tetragonal Fe2ZrP2 (I4/mmm) by r2SCAN -> average interband ε₂ between 800 and 2500 nm 32
Zr2IrSi2 (P4/mbm) by r2SCAN -> average interband ε₂ between 800 and 2500 nm 15
monoclinic Ni2La3Ge4 (C2/m) by r2SCAN -> average interband ε₂ between 800 and 2500 nm 28
tetragonal Mo2Ta3 (I4/mmm) by r2SCAN -> average interband ε₂ between 800 and 2500 nm 29
orthorhombic Ga3Ru2Li (Cmmm) by r2SCAN -> average interband ε₂ between 800 and 2500 nm 15
tetragonal Yb2Cs2AsP (P4mm) by r2SCAN+rVV10 -> average interband ε₂ between 800 and 2500 nm 4.7
rhombohedral Sc8CTe4S3 (R-3m) by r2SCAN -> average interband ε₂ between 800 and 2500 nm 17
tetragonal ordered Pd7In0.5Ga0.5 (P4/mmm) by r2SCAN -> average interband ε₂ between 800 and 2500 nm 49